First-principles data

1. Ca₂Ga₃Ni₂ (100) surface (C2/m, monoclinic), thickness t = 4.5 Å: DFT-PBEsol surface energy per unit area 1.0 J m⁻²
2. LaZn2In (Pmma), (001) surface, 7.7 Å film: GAM (remark: doubtful: it includes the strain energy of another functional's geometry) surface energy per unit area 0.6 J m⁻²
3. TiVRuSn (F-43m), (110) surface, 8.9 Å film: DFT (LDA) (remark: doubtful: it includes the strain energy of another functional's geometry) surface energy per unit area 2.1 J m⁻²
4. CoF₆MgSn (11-20) surface (P312, trigonal), thickness t = 5.3 Å: DFT-HSE06 surface energy per unit area 0.3 J m⁻²
5. Au₆In₂Sn (100) surface (C2/m, monoclinic), thickness t = 4.3 Å: DFT-PBEsol surface energy per unit area 0.8 J m⁻²
6. CoCu3 (C2/m), (010) surface, 6.1 Å film: DFT-r2SCAN surface energy per unit area 1.9 J m⁻²
7. FrK2H3 (P-3m1), (11-20) surface, 6.2 Å film: PET-MAD-S 1.6+D3(BJ) (machine-learned potential) surface energy per unit area 0.3 J m⁻²
8. AuBaPd₂ (11-20) surface (R-3m, rhombohedral), thickness t = 11.6 Å: DFT-r2SCAN surface energy per unit area 0.9 J m⁻²